First-principles data

PBE+D3(BJ) run on S-phase MgCuAl2, (001) surface plane, film 10.7 angstroms in thickness finished: workfunction = 4.34 eV
PET-OMAD-S (machine-learned potential) run on ordered BiSbSe1.5Te1.5 (space group Cm), neutral V_Sb defect (site 2 of 2), pure-element reservoirs, 30-atom supercell (remark: doubtful: it includes the strain energy of another functional's geometry) finished: defect formation energy = 2.08 eV
DFT-PBE run on LaB6 (space group Pm-3m) (remark: doubtful) finished: DOS within ~0.4 eV of EF = 0.131 states/eV per atom
WC run on antifluorite Mg2Ge (space group Fm-3m), (111) surface plane, film 7.3 angstroms in thickness finished: E_vac − E_CBM = 2.72 eV
DFT (LDA) run on Ni (space group Fm-3m), (001) surface, 3.5 Å film finished: magnetization M = 0.72 Bohr magnetons per atom
HSE06@PBE run on AlN, (10-10) surface plane, film 5.4 angstroms in thickness finished: theoretical direct band gap = 3.822 eV [observed: bulk AlN (wurtzite, P63mc): band gap 5.9 eV (300 K)]
PBE+D3(BJ) run on CsRbSCl6 (space group F-43m), Se_S defect, substitution level 1/4 finished: theoretical largest spacing between adjacent energy levels near the Fermi level = 2.221 eV, theoretical HOMO-LUMO energy gap ΔEHL = 2.221 eV
DFT (LDA) run on CaGe (space group Cmcm), (001) surface plane, film 3.9 angstroms in thickness finished: surface energy σ = 0.96 J/m²
r2SCAN+SOC run on Pd, (001) surface plane, film 5.9 angstroms in thickness finished: surface energy σ = 1.75 J/m² [observed: Pd (fcc, Fm-3m): mean surface energy 2.1 J/m²]
DFT (r2SCAN) run on InGaS3 (space group R3c), neutral V_Ga defect, supercell of 40 atoms (remark: doubtful) finished: total magnetization of the cell = 3 μB
DFT-PBE run on Ge, (001) surface plane, film thickness: 8.6 Å, termination: H finished: distance between the slab's top and bottom atomic planes, not counting H = 7.080 Å, shortest distance between non-H atoms = 2.471 Å
DFT (r2SCAN) run on SrAg2Ga (space group R-3m) finished: a-axis length = 4.576 Å, lattice parameter c = 16.16 Å